Relaxed structures from a DFT study of Al on Si's site next to a vacancy of C in SiC (P63mc)

They can include metastable forms and reference structures, such as a clean host or a free molecule. Learned potentials proposed many of the starting structures, and made any amorphous part.

A periodic cell (AlC79Si79, charge -1), relaxed in HSE06:
159
Lattice="-6.1558 10.6622 0 7.6948 -2.6655 -10.0772 -12.3116 -5.3311 0" pbc="T T T"
Si -0.009 0.005 -10.073
Si -7.634 2.662 -10.073
Si 1.476 2.666 -10.07
Si -4.447 2.595 -9.976
Si -1.71 2.599 -9.973
C -6.158 -5.335 -8.193
C -3.077 -5.335 -8.192
C -7.702 -2.667 -8.193
C -4.619 -2.666 -8.194
C -1.535 -2.672 -8.192
C 1.544 -2.68 -8.2
C 4.616 -2.678 -8.201
C -9.235 -0.001 -8.187
C -6.161 0 -8.192
C -3.073 -0.005 -8.188
C 0.003 -0.007 -8.182
C 3.076 -0.005 -8.192
C -10.771 2.662 -8.192
C -7.688 2.664 -8.186
C 1.529 2.663 -8.182
C -6.148 5.323 -8.19
C -3.078 5.273 -8.183
C -0.006 5.326 -8.187
C -4.626 2.641 -8.114
C -1.528 2.64 -8.112
Si -4.617 -6.222 -7.562
Si -6.16 -3.557 -7.565
Si -3.076 -3.557 -7.565
Si 0.007 -3.564 -7.563
Si -7.697 -0.891 -7.56
Si -4.618 -0.882 -7.569
Si -1.536 -0.896 -7.556
Si 1.543 -0.904 -7.561
Si 4.614 -0.9 -7.564
Si -9.232 1.778 -7.56
Si 3.072 1.773 -7.561
Si -7.688 4.444 -7.558
Si 1.532 4.443 -7.557
Si -3.076 7.062 -7.591
Si -0.002 7.101 -7.564
Si -6.165 1.771 -7.537
Si -3.077 1.765 -7.513
Si 0.008 1.764 -7.532
Si -4.608 4.435 -7.543
Si -1.549 4.434 -7.543
C -7.691 -6.219 -5.669
C -9.234 -3.556 -5.667
C -6.156 -3.549 -5.677
C -3.079 -3.546 -5.676
C -10.773 -0.889 -5.66
C -7.696 -0.888 -5.666
C -4.619 -0.861 -5.692
C -1.537 -0.887 -5.661
C 1.545 -0.892 -5.661
C -12.31 1.777 -5.666
C -9.236 1.779 -5.664
C -10.773 4.444 -5.669
C -7.701 4.45 -5.664
C -6.153 7.108 -5.667
C -3.075 7.102 -5.676
C -6.17 1.782 -5.649
C -3.078 1.779 -5.634
C 0.009 1.769 -5.641
C -4.626 4.444 -5.643
C -1.534 4.441 -5.645
Si -4.618 -2.636 -5.075
Si -9.225 -5.331 -5.036
Si -6.148 -5.323 -5.039
Si -10.768 -2.667 -5.032
Si -7.694 -2.668 -5.045
Si -1.537 -2.668 -5.044
Si -12.312 0.001 -5.035
Si -9.233 0.001 -5.039
Si -6.159 0.01 -5.043
Si -3.079 0.005 -5.037
Si 0.006 -0.006 -5.03
Si -10.774 2.669 -5.042
Si -7.703 2.676 -5.033
Si -4.625 2.669 -5.028
Si -1.534 2.666 -5.027
Si -9.245 5.343 -5.036
Si -6.164 5.335 -5.028
Si -3.08 5.331 -5.037
Si -4.611 7.991 -5.045
Si -1.539 7.997 -5.047
C -7.693 -2.666 -3.164
C -4.617 -2.574 -3.235
C -6.163 0.028 -3.164
C -3.072 0.025 -3.16
C -13.843 2.674 -3.153
C -10.773 2.671 -3.153
C -12.296 5.347 -3.157
C -9.253 5.353 -3.155
C -7.694 7.998 -3.161
C -4.612 7.999 -3.152
C -9.216 -5.324 -3.141
C -10.768 -2.663 -3.145
C -12.31 0.005 -3.146
C -9.233 0.003 -3.15
C 0.007 -0.001 -3.142
C -7.71 2.685 -3.146
C -4.624 2.678 -3.141
C -1.535 2.674 -3.141
C -6.175 5.345 -3.134
C -3.082 5.339 -3.143
Si -10.759 -4.443 -2.515
Si -7.655 -4.44 -2.506
Si -12.308 -1.773 -2.516
Si -9.225 -1.78 -2.517
Si -6.165 -1.747 -2.542
Si -3.068 -1.749 -2.54
Si -13.851 0.896 -2.519
Si -10.771 0.893 -2.519
Si -7.699 0.905 -2.52
Si -4.618 0.897 -2.522
Si -1.533 0.896 -2.517
Si -15.383 3.558 -2.521
Si -12.3 3.576 -2.523
Si -9.249 3.583 -2.519
Si -6.168 3.566 -2.514
Si -3.081 3.56 -2.516
Si -7.736 6.226 -2.502
Si -4.629 6.224 -2.515
Si -10.775 6.353 -2.511
Si -6.157 8.88 -2.517
C -6.22 -1.744 -0.683
C -9.167 8.918 -0.681
C -10.737 -4.451 -0.621
C -12.312 -1.781 -0.623
C -9.235 -1.795 -0.623
C -13.859 0.888 -0.623
C -10.772 0.869 -0.624
C -7.7 0.9 -0.625
C -4.616 0.892 -0.629
C -1.525 0.896 -0.624
C -12.292 3.533 -0.627
C -9.254 3.541 -0.625
C -15.378 3.552 -0.625
C -6.17 3.559 -0.619
C -3.084 3.555 -0.623
C -13.728 6.204 -0.605
C -7.818 6.21 -0.602
C -4.653 6.219 -0.619
C -6.147 8.872 -0.622
Al -10.772 7.908 -0.154
Si -10.768 -2.671 -0.002
Si -7.668 -2.666 -0.01
Si -12.316 -0.007 -0.003
Si -9.226 -0.013 -0.005
Si -6.157 -0.013 -0.019
Si -3.072 -0.013 -0.019
Si -10.769 2.639 -0.001
Si -16.927 2.667 0.001
Si -13.847 2.668 -0.001
Si -4.625 2.665 -0.003
Si -1.54 2.665 -0.003
Si -18.453 5.323 -0.005
Si -3.098 5.331 -0.003
Si -7.718 8 -0.008

A periodic cell (AlC79Si79, charge +1), relaxed in HSE06:
159
Lattice="-6.1558 10.6622 0 7.6948 -2.6655 -10.0772 -12.3116 -5.3311 0" pbc="T T T"
Si -6.156 -5.331 -10.066
Si -3.078 -5.33 -10.075
Si 0.003 -5.317 -10.071
Si -4.616 -2.666 -10.075
Si -1.536 -2.664 -10.076
Si 1.541 -2.659 -10.074
Si -6.17 -0.006 -10.07
Si -3.064 -0.004 -10.071
Si 0.006 -0.002 -10.075
Si -7.706 2.656 -10.07
Si -4.617 2.665 -10.064
Si -1.528 2.657 -10.071
Si -3.08 5.345 -10.071
Si 0 5.331 -10.075
Si 3.071 5.327 -10.076
C -6.156 -5.331 -8.169
C -3.073 -5.33 -8.192
C -7.698 -2.662 -8.193
C -4.613 -2.662 -8.192
C -1.538 -2.665 -8.189
C 1.539 -2.665 -8.187
C 4.616 -2.671 -8.193
C -9.235 0 -8.19
C -6.155 0.001 -8.187
C -3.078 0.003 -8.19
C -0.002 0.001 -8.189
C 3.073 0.001 -8.192
C -10.771 2.661 -8.193
C -7.693 2.666 -8.187
C -4.617 2.665 -8.189
C -1.54 2.666 -8.19
C 1.537 2.666 -8.19
C -6.153 5.33 -8.189
C -3.078 5.328 -8.19
C 0 5.33 -8.189
Si -4.603 -6.228 -7.557
Si -3.077 -3.554 -7.56
Si 0.001 -3.552 -7.557
Si -6.156 -3.538 -7.557
Si -7.699 -0.888 -7.556
Si -4.615 -0.887 -7.556
Si -1.538 -0.888 -7.557
Si 1.536 -0.887 -7.556
Si 4.602 -0.897 -7.557
Si -9.235 1.774 -7.556
Si -6.157 1.776 -7.554
Si -3.075 1.777 -7.554
Si 0.001 1.776 -7.557
Si 3.077 1.777 -7.561
Si -7.692 4.444 -7.556
Si -4.615 4.443 -7.554
Si -1.537 4.443 -7.557
Si 1.538 4.442 -7.558
Si -3.079 7.106 -7.556
Si 0 7.108 -7.561
C -7.775 -6.266 -5.675
C -9.234 -3.554 -5.664
C -3.078 -3.554 -5.665
C -6.155 -3.463 -5.675
C -10.773 -0.889 -5.663
C -7.702 -0.878 -5.661
C -4.608 -0.873 -5.661
C -1.544 -0.888 -5.663
C 1.52 -0.887 -5.661
C -12.312 1.778 -5.664
C -9.228 1.766 -5.661
C -6.154 1.777 -5.662
C -3.075 1.782 -5.662
C -0.001 1.777 -5.663
C -10.694 4.398 -5.675
C -7.677 4.444 -5.662
C -4.614 4.438 -5.662
C -1.537 4.443 -5.663
C -6.157 7.107 -5.663
C -3.086 7.091 -5.661
Al -6.157 -5.332 -5.191
Si -7.695 -2.654 -5.059
Si -4.616 -2.652 -5.059
Si 3.065 -0.007 -5.059
Si -10.762 2.66 -5.059
Si -9.221 5.325 -5.059
Si -1.551 7.988 -5.059
Si -1.54 -2.665 -5.045
Si -9.234 0 -5.044
Si -6.156 0.001 -5.043
Si -3.076 0.007 -5.041
Si -0.008 0 -5.042
Si -7.693 2.665 -5.043
Si -4.616 2.665 -5.039
Si -1.537 2.668 -5.04
Si 1.538 2.665 -5.045
Si -6.148 5.331 -5.042
Si -3.079 5.324 -5.041
Si 0 5.331 -5.045
Si -4.619 7.996 -5.044
C -9.219 -5.34 -3.158
C -10.771 -2.666 -3.151
C -7.68 -2.673 -3.158
C -4.632 -2.674 -3.158
C -12.312 0.002 -3.151
C -9.231 0.001 -3.151
C -6.155 0 -3.151
C -3.079 -0.002 -3.15
C 0.003 -0.001 -3.15
C -13.851 2.682 -3.158
C -10.772 2.681 -3.158
C -7.695 2.666 -3.152
C -9.248 5.322 -3.159
C -6.16 5.33 -3.152
C -7.697 7.995 -3.153
C -4.617 7.997 -3.152
C -4.616 2.667 -3.15
C -1.539 2.665 -3.15
C -3.078 5.334 -3.15
Si -10.779 -4.437 -2.515
Si -7.768 -4.401 -2.479
Si -12.314 -1.779 -2.516
Si -9.243 -1.775 -2.514
Si -6.155 -1.767 -2.514
Si -3.069 -1.775 -2.515
Si -13.849 0.879 -2.514
Si -10.776 0.879 -2.514
Si -7.692 0.89 -2.518
Si -4.616 0.891 -2.517
Si -1.538 0.89 -2.515
Si -15.398 3.549 -2.514
Si -12.312 3.469 -2.479
Si -9.225 3.549 -2.514
Si -6.155 3.554 -2.519
Si -3.076 3.553 -2.515
Si -7.688 6.226 -2.516
Si -4.619 6.22 -2.518
Si -10.7 6.262 -2.48
Si -6.155 8.885 -2.519
C -10.771 -4.443 -0.625
C -12.311 -1.777 -0.621
C -9.232 -1.778 -0.625
C -6.155 -1.774 -0.624
C -13.85 0.89 -0.625
C -10.772 0.89 -0.626
C -7.694 0.889 -0.625
C -4.616 0.889 -0.625
C -1.538 0.889 -0.621
C -15.392 3.553 -0.624
C -12.312 3.559 -0.624
C -9.232 3.553 -0.625
C -6.156 3.554 -0.626
C -3.076 3.554 -0.621
C -13.846 6.217 -0.624
C -10.778 6.216 -0.625
C -7.697 6.219 -0.626
C -4.619 6.22 -0.626
C -9.235 8.883 -0.626
C -6.158 8.883 -0.627
Si -3.078 0.001 0
Si -4.617 2.667 -0.001
Si -6.155 5.329 0
Si -3.082 5.33 0
Si -6.158 10.659 0

A periodic cell (AlC79Si79, charge +1), relaxed in HSE06:
159
Lattice="-6.1558 10.6622 0 7.6948 -2.6655 -10.0772 -12.3116 -5.3311 0" pbc="T T T"
Si -6.164 -0.006 -10.073
Si -3.077 -0.013 -10.067
Si 0.01 -0.003 -10.073
Si -4.693 2.618 -10.051
Si -7.702 2.661 -10.074
Si 1.548 2.66 -10.074
Al -3.078 5.404 -10.064
Si 0.015 5.353 -10.076
Si -1.46 2.618 -10.049
C -6.157 -5.332 -8.186
C -3.081 -5.331 -8.186
C -7.695 -2.666 -8.188
C -4.618 -2.666 -8.187
C -1.54 -2.667 -8.188
C 1.539 -2.67 -8.192
C 4.617 -2.67 -8.19
C -9.23 0 -8.189
C -6.152 0 -8.188
C -3.078 -0.002 -8.186
C -0.001 0 -8.19
C 3.077 -0.002 -8.19
C -10.771 2.665 -8.188
C -7.692 2.668 -8.189
C -4.602 2.675 -8.197
C -1.553 2.674 -8.196
C 1.537 2.667 -8.191
C -6.158 5.33 -8.188
C 0.002 5.331 -8.188
C -3.078 5.31 -8.117
Si -4.619 -6.221 -7.56
Si -6.157 -3.556 -7.559
Si -3.078 -3.555 -7.559
Si 0.002 -3.555 -7.558
Si -7.696 -0.89 -7.557
Si -4.617 -0.895 -7.554
Si -1.537 -0.893 -7.555
Si 1.542 -0.895 -7.559
Si 4.616 -0.893 -7.56
Si -9.235 1.776 -7.558
Si -6.164 1.773 -7.558
Si -3.078 1.769 -7.551
Si 0.01 1.771 -7.557
Si 3.078 1.774 -7.559
Si -7.696 4.447 -7.557
Si 1.54 4.446 -7.557
Si -3.077 7.1 -7.553
Si 0 7.108 -7.557
Si -4.616 4.456 -7.542
Si -1.539 4.456 -7.541
C -7.695 -6.22 -5.659
C -9.237 -3.555 -5.667
C -6.156 -3.554 -5.659
C -3.078 -3.554 -5.659
C -10.771 -0.889 -5.663
C -7.694 -0.888 -5.665
C -4.616 -0.89 -5.656
C -1.538 -0.889 -5.665
C 1.539 -0.889 -5.664
C -12.311 1.775 -5.662
C -9.232 1.777 -5.663
C -6.153 1.779 -5.669
C -3.078 1.78 -5.666
C -0.004 1.777 -5.667
C -10.773 4.441 -5.66
C -7.697 4.444 -5.658
C -4.625 4.437 -5.651
C -1.53 4.437 -5.652
C -6.153 7.106 -5.664
C -3.077 7.111 -5.656
Si -6.156 -5.331 -5.055
Si -9.236 5.332 -5.054
Si -7.702 -2.665 -5.045
Si -4.617 -2.668 -5.044
Si -1.531 -2.665 -5.044
Si -12.308 -0.002 -5.035
Si -9.233 -0.001 -5.04
Si -6.157 0.001 -5.042
Si -3.075 0.002 -5.04
Si 0.001 -0.002 -5.041
Si 3.075 0 -5.042
Si -10.773 2.66 -5.044
Si -7.695 2.665 -5.042
Si -4.617 2.666 -5.034
Si -1.538 2.666 -5.034
Si 1.538 2.667 -5.042
Si -6.156 5.332 -5.036
Si -3.077 5.329 -5.041
Si -4.614 7.996 -5.039
Si -1.538 7.994 -5.039
C -9.233 -5.331 -3.151
C -10.777 -2.666 -3.153
C -7.703 -2.667 -3.161
C -9.234 0 -3.15
C -6.157 0.005 -3.159
C -3.076 0.004 -3.158
C 0.001 0 -3.151
C -10.771 2.663 -3.151
C -7.694 2.667 -3.152
C -7.686 7.996 -3.16
C -4.617 -2.659 -3.12
C -12.31 0 -3.147
C -13.848 2.665 -3.148
C -4.617 2.663 -3.148
C -1.54 2.664 -3.149
C -12.314 5.328 -3.134
C -9.231 5.329 -3.134
C -6.157 5.332 -3.146
C -3.078 5.33 -3.149
C -4.613 7.997 -3.15
Si -10.773 6.216 -2.619
Si -10.774 -4.441 -2.522
Si -7.706 -4.433 -2.529
Si -12.315 -1.778 -2.518
Si -9.242 -1.777 -2.52
Si -6.183 -1.764 -2.518
Si -3.051 -1.764 -2.517
Si -13.851 0.885 -2.521
Si -10.773 0.883 -2.519
Si -7.696 0.888 -2.521
Si -4.616 0.886 -2.52
Si -1.538 0.89 -2.518
Si -12.311 3.54 -2.527
Si -9.233 3.541 -2.528
Si -15.388 3.554 -2.521
Si -6.153 3.553 -2.52
Si -3.078 3.553 -2.518
Si -7.684 6.23 -2.527
Si -4.614 6.221 -2.521
Si -6.148 8.887 -2.519
C -6.235 -1.752 -0.662
C -9.156 8.908 -0.661
C -10.766 -4.44 -0.626
C -12.317 -1.774 -0.623
C -9.255 -1.778 -0.624
C -13.85 0.891 -0.624
C -10.775 0.89 -0.623
C -7.705 0.9 -0.626
C -4.617 0.883 -0.626
C -1.531 0.897 -0.623
C -15.38 3.556 -0.624
C -12.296 3.557 -0.631
C -9.248 3.56 -0.631
C -6.157 3.555 -0.625
C -3.08 3.554 -0.624
C -13.838 6.233 -0.633
C -7.706 6.233 -0.632
C -4.619 6.222 -0.625
C -6.134 8.884 -0.624
Si -12.308 -5.331 -0.001
Si -10.783 -2.663 0
Si -7.71 -2.644 0
Si -12.313 -0.002 0.001
Si -9.237 -0.002 0
Si -6.163 -0.001 -0.006
Si -3.067 -0.002 -0.006
Si -16.921 2.667 0.001
Si -4.614 2.659 -0.001
Si -1.54 2.668 0
Si -3.08 5.329 0.001

A periodic cell (AlC79Si79, net moment 1 μB), relaxed in HSE06:
159
Lattice="-6.1558 10.6622 0 7.6948 -2.6655 -10.0772 -12.3116 -5.3311 0" pbc="T T T"
Si -6.154 0.005 -10.076
Si -3.076 -0.014 -10.073
Si -0.002 0.005 -10.073
Si -7.668 2.661 -10.075
Si 1.513 2.663 -10.072
Si -4.575 2.631 -10.015
Si -1.579 2.632 -10.011
C -6.158 -5.334 -8.192
C -3.078 -5.333 -8.191
C -7.698 -2.666 -8.192
C -4.618 -2.665 -8.192
C -1.537 -2.668 -8.191
C 1.541 -2.674 -8.194
C 4.616 -2.675 -8.195
C -9.232 0 -8.188
C -6.155 0.002 -8.191
C -3.075 -0.001 -8.187
C 0 -0.002 -8.186
C 3.076 -0.003 -8.192
C -10.77 2.663 -8.191
C -7.689 2.666 -8.189
C -4.615 2.659 -8.151
C 1.533 2.665 -8.187
C -6.152 5.327 -8.189
C -0.002 5.328 -8.187
C -1.539 2.659 -8.148
C -3.078 5.299 -8.126
Si -4.618 -6.222 -7.564
Si -6.159 -3.556 -7.565
Si -3.077 -3.555 -7.564
Si 0.004 -3.559 -7.56
Si -7.696 -0.89 -7.559
Si -4.617 -0.887 -7.563
Si -1.537 -0.893 -7.556
Si 1.541 -0.898 -7.56
Si 4.614 -0.897 -7.565
Si -9.233 1.777 -7.56
Si 3.075 1.774 -7.562
Si -7.691 4.445 -7.56
Si 1.537 4.445 -7.557
Si -3.077 7.086 -7.562
Si -0.001 7.105 -7.56
Si -6.162 1.773 -7.547
Si -3.077 1.769 -7.529
Si 0.007 1.769 -7.543
Si -4.613 4.447 -7.533
Si -1.542 4.446 -7.533
C -7.696 -6.221 -5.67
C -9.236 -3.556 -5.668
C -6.156 -3.551 -5.672
C -3.078 -3.55 -5.671
C -10.771 -0.889 -5.661
C -7.694 -0.888 -5.666
C -4.617 -0.876 -5.676
C -1.538 -0.888 -5.663
C 1.541 -0.891 -5.663
C -12.311 1.776 -5.663
C -9.233 1.778 -5.664
C -6.161 1.78 -5.657
C 0.003 1.773 -5.653
C -10.773 4.442 -5.669
C -7.696 4.445 -5.666
C -6.153 7.107 -5.665
C -3.076 7.109 -5.66
C -3.078 1.779 -5.647
C -4.626 4.44 -5.641
C -1.531 4.439 -5.642
Si -6.156 -5.33 -5.056
Si -4.617 -2.652 -5.063
Si -9.237 5.335 -5.054
Si -10.771 -2.666 -5.037
Si -7.698 -2.667 -5.047
Si -1.535 -2.667 -5.045
Si -12.309 0 -5.033
Si -9.233 0 -5.04
Si -6.158 0.004 -5.042
Si -3.077 0.002 -5.038
Si 0.003 -0.004 -5.035
Si 3.08 -0.001 -5.042
Si -10.773 2.665 -5.044
Si -7.699 2.67 -5.038
Si -4.622 2.667 -5.028
Si -1.535 2.665 -5.028
Si -6.161 5.333 -5.032
Si -3.078 5.331 -5.036
Si -4.614 7.995 -5.04
Si -1.538 7.996 -5.042
C -7.698 -2.667 -3.164
C -4.618 -2.618 -3.187
C -9.233 0.001 -3.15
C -6.16 0.013 -3.16
C -3.075 0.01 -3.157
C -10.772 2.668 -3.153
C -12.313 5.332 -3.163
C -9.234 5.335 -3.161
C -7.691 7.996 -3.161
C -9.226 -5.328 -3.148
C -10.772 -2.665 -3.149
C -12.309 0.003 -3.145
C 0.003 -0.001 -3.146
C -13.845 2.67 -3.15
C -7.702 2.675 -3.148
C -4.621 2.669 -3.142
C -1.538 2.668 -3.143
C -6.166 5.338 -3.14
C -3.08 5.335 -3.144
C -4.614 7.998 -3.15
Si -10.775 6.266 -2.607
Si -10.767 -4.443 -2.52
Si -7.682 -4.438 -2.523
Si -12.311 -1.776 -2.517
Si -9.233 -1.778 -2.52
Si -6.171 -1.761 -2.53
Si -3.063 -1.763 -2.528
Si -13.85 0.892 -2.519
Si -10.771 0.889 -2.519
Si -7.697 0.895 -2.521
Si -4.617 0.889 -2.52
Si -1.537 0.891 -2.517
Si -15.385 3.556 -2.521
Si -12.305 3.56 -2.527
Si -9.241 3.563 -2.525
Si -6.161 3.559 -2.517
Si -3.079 3.556 -2.516
Si -7.71 6.227 -2.518
Si -4.622 6.222 -2.518
Si -6.154 8.883 -2.518
C -6.221 -1.759 -0.67
C -9.169 8.9 -0.668
C -10.752 -4.445 -0.624
C -12.315 -1.778 -0.623
C -9.245 -1.784 -0.624
C -13.853 0.894 -0.624
C -10.773 0.884 -0.624
C -7.701 0.9 -0.625
C -4.616 0.885 -0.627
C -1.53 0.892 -0.624
C -15.379 3.555 -0.626
C -12.289 3.559 -0.628
C -9.255 3.562 -0.627
C -6.164 3.557 -0.622
C -3.082 3.555 -0.623
C -13.786 6.22 -0.623
C -7.759 6.222 -0.619
C -4.636 6.221 -0.622
C -6.141 8.878 -0.623
Si -10.775 -2.667 -0.002
Si -7.691 -2.655 -0.006
Si -12.314 -0.003 -0.002
Si -9.232 -0.005 -0.003
Si -6.158 -0.01 -0.011
Si -3.073 -0.013 -0.011
Si -16.923 2.667 0.001
Si -4.62 2.661 -0.003
Si -1.541 2.665 -0.002
Si -18.459 5.327 -0.003
Si -3.088 5.332 -0.002
Al -10.773 7.987 -0.023
Si -7.697 8.008 -0.003

A periodic cell (AlC79Si79, charge -1), relaxed in HSE06:
159
Lattice="-6.1558 10.6622 0 7.6948 -2.6655 -10.0772 -12.3116 -5.3311 0" pbc="T T T"
Si -0.001 -5.33 -10.07
Si -6.176 -0.013 -10.05
Si -3.078 -0.001 -10.069
Si -7.717 2.655 -10.051
Si 3.065 5.325 -10.073
Si -4.627 2.661 -10.037
C -6.143 -5.324 -8.206
C -3.064 -5.326 -8.21
C -7.703 -2.664 -8.204
C -4.605 -2.655 -8.21
C -1.534 -2.663 -8.197
C 1.543 -2.664 -8.19
C 4.621 -2.657 -8.184
C -9.239 -0.003 -8.18
C -6.17 -0.005 -8.17
C -3.068 0.004 -8.184
C 0.005 0 -8.189
C 3.09 -0.001 -8.183
C -10.776 2.658 -8.204
C -7.707 2.656 -8.171
C -4.625 2.662 -8.153
C -1.542 2.666 -8.195
C 1.537 2.665 -8.19
C -6.149 5.337 -8.185
C -3.078 5.333 -8.194
C -0.003 5.331 -8.192
Si -4.6 -6.221 -7.589
Si -3.074 -3.552 -7.567
Si 0.003 -3.552 -7.557
Si -6.148 -3.538 -7.589
Si -4.613 -0.88 -7.563
Si -1.534 -0.888 -7.557
Si 1.548 -0.888 -7.557
Si -3.075 1.781 -7.551
Si -0.004 1.779 -7.563
Si 3.08 1.776 -7.559
Si -7.686 4.442 -7.564
Si -4.612 4.446 -7.55
Si -1.542 4.443 -7.564
Si 1.533 4.441 -7.557
Si -3.073 7.11 -7.559
Si -0.001 7.111 -7.56
Si -7.702 -0.898 -7.543
Si 4.645 -0.874 -7.537
Si -9.246 1.776 -7.543
Si -6.163 1.774 -7.54
C -9.224 -3.556 -5.662
C -3.072 -3.55 -5.675
C -6.134 -3.5 -5.733
C -10.773 -0.889 -5.661
C -4.605 -0.861 -5.682
C -1.529 -0.886 -5.663
C 1.559 -0.885 -5.66
C -12.308 1.787 -5.662
C -6.159 1.776 -5.651
C -3.069 1.785 -5.657
C 0.005 1.778 -5.665
C -10.715 4.435 -5.733
C -7.667 4.438 -5.683
C -4.605 4.45 -5.657
C -1.533 4.449 -5.665
C -6.151 7.112 -5.664
C -3.065 7.123 -5.661
C -7.63 -6.182 -5.622
C -7.698 -0.899 -5.644
C -9.245 1.779 -5.644
Si -4.611 -2.634 -5.056
Si -9.204 5.321 -5.056
Si -9.201 -5.33 -5.032
Si -6 -5.241 -5.008
Si -10.764 -2.668 -5.042
Si -7.67 -2.692 -5.037
Si -1.54 -2.666 -5.042
Si -12.309 0.01 -5.042
Si -9.235 -0.001 -5.031
Si -6.153 -0.003 -5.035
Si -3.071 0.008 -5.04
Si 0.011 0 -5.041
Si -13.834 2.693 -5.032
Si -10.783 2.701 -5.037
Si -7.697 2.668 -5.035
Si -4.615 2.668 -5.038
Si -1.532 2.672 -5.04
Si -6.148 5.331 -5.04
Si -3.069 5.341 -5.039
Si -4.613 7.999 -5.04
C -10.766 -2.673 -3.152
C -4.625 -2.586 -3.2
C -12.312 0.011 -3.152
C -3.072 0.009 -3.152
C 0 -0.003 -3.151
C -1.531 2.673 -3.152
C -9.171 5.285 -3.201
C -6.151 5.327 -3.151
C -7.703 7.994 -3.156
C -4.635 7.986 -3.152
C -9.245 -5.358 -3.144
C -7.647 -2.772 -3.138
C -9.239 -0.004 -3.146
C -6.17 -0.003 -3.148
C -13.879 2.669 -3.143
C -7.706 2.653 -3.147
C -4.62 2.663 -3.149
C -10.841 2.76 -3.137
C -3.076 5.333 -3.149
Al -10.856 6.173 -2.694
Si -10.772 -4.449 -2.517
Si -12.303 -1.771 -2.523
Si -9.211 -1.815 -2.521
Si -6.144 -1.793 -2.531
Si -3.096 -1.782 -2.534
Si -13.853 0.892 -2.516
Si -10.793 0.928 -2.52
Si -7.697 0.887 -2.522
Si -4.621 0.881 -2.522
Si -1.539 0.891 -2.524
Si -15.42 3.536 -2.513
Si -9.242 3.573 -2.531
Si -6.165 3.551 -2.521
Si -3.079 3.553 -2.523
Si -7.711 6.208 -2.535
Si -4.624 6.213 -2.522
Si -6.171 8.877 -2.524
Si -7.675 -4.619 -2.415
Si -12.454 3.66 -2.415
C -10.781 -4.448 -0.625
C -12.309 -1.776 -0.633
C -9.229 -1.78 -0.632
C -6.162 -1.781 -0.63
C -13.859 0.885 -0.623
C -10.773 0.894 -0.631
C -7.695 0.888 -0.626
C -4.62 0.886 -0.625
C -1.544 0.885 -0.631
C -15.403 3.547 -0.616
C -12.333 3.532 -0.55
C -9.24 3.551 -0.63
C -6.158 3.551 -0.623
C -3.081 3.551 -0.63
C -13.882 6.213 -0.551
C -10.827 6.19 -0.625
C -7.713 6.214 -0.633
C -4.628 6.217 -0.628
C -9.247 8.877 -0.631
C -6.165 8.878 -0.63
Si -10.768 -2.666 -0.011
Si -12.309 0.004 -0.011
Si -9.233 0 -0.011
Si -6.157 -0.007 -0.004
Si -3.083 -0.007 -0.002
Si -0.009 -0.008 -0.009
Si -7.701 2.666 -0.004
Si -4.617 2.661 0.001
Si -1.539 2.664 -0.01
Si -9.273 5.334 -0.025
Si -6.172 5.33 -0.005
Si -3.09 5.328 -0.007
Si -10.79 7.964 -0.025
Si -7.709 7.99 -0.01
